{"formula": "As₂Ge₂Te₅", "sg": "P3̄m1", "xc": "rVV10", "calculated bandgap [eV]": 0.30}
{"formula": "F₆FeV", "sg": "R3̄", "case": "ε_biax = +2% in the (0001) plane, all other strains zero", "xc": "r2SCAN", "remark": "doubtful: the reference from which the result counts may be unsound", "ΔE vs. the undeformed cell [meV atom⁻¹]": -26.59}
{"formula": "CGe₃Si₄", "sg": "Amm2", "case": "at p = 6 GPa", "xc": "r2SCAN", "a-axis lattice constant [Å]": 3.669, "lattice parameter b [Å]": 7.322, "c-axis length [Å]": 10.39, "mass density [g/cm³]": 4.072, "mean nearest-neighbour (NN) spacing [Å]": 2.129, "shortest Si–neighbor distance in the first coordination shell [Å]": 1.945}
{"formula": "ordered InTe₀.₅Se₀.₅", "sg": "R3m", "xc": "r2SCAN+D3(BJ)", "average volume per atom [Å³/atom]": 32.7}
{"formula": "Ta3AlB8", "sg": "P6/mmm", "xc": "r2SCAN", "ρ(300 K) [μΩ cm]": 15.7}
{"formula": "AsB₅Bi₂P₂", "sg": "C2", "xc": "optPBE-vdW", "calculated smallest direct gap [eV]": 1.487}
{"formula": "AsCsSTe", "sg": "R3m", "xc": "r2SCAN", "mass density [g/cm³]": 4.960, "mean nearest-neighbour (NN) spacing [Å]": 2.919, "a-axis lattice constant [Å]": 4.104, "c-axis length [Å]": 25.31, "avg. NN distance at the As site (6 neighbors) [Å]": 2.794}
{"formula": "AsC₂Nb₃", "sg": "P6₃/mmc", "xc": "PBEsol", "bulk modulus B0 [GPa]": 238}
{"formula": "In₂O₆Zn₃", "sg": "R3m", "case": "-1.5% (0001) biaxial strain", "xc": "LDA", "calculated bandgap [eV]": 0.39, "expt.": "unstrained In2O6Zn3 (lamellar, wurtzite-type ZnO slabs interspersed with InO3 lamella, R-3m): band gap 2.6 eV"}
{"formula": "Cd₂KLi₂O₄Rb", "sg": "Cm", "xc": "PBEsol", "average volume per atom [Å³/atom]": 14.8}
{"formula": "Cd₂K₂OSe₂", "sg": "C2/m", "xc": "LDA", "calculated bandgap [eV]": 1.26}
{"formula": "LiO₂Y", "sg": "R3̄m", "xc": "PBEsol", "harmonic average of the effective mass of holes over crystal directions [m_e]": 1.316, "elastic stiffness constant C11 [GPa]": 194.2, "elastic stiffness constant C12 [GPa]": 58.57, "elastic stiffness constant C13 [GPa]": 48.25, "elastic stiffness constant C33 [GPa]": 224.8}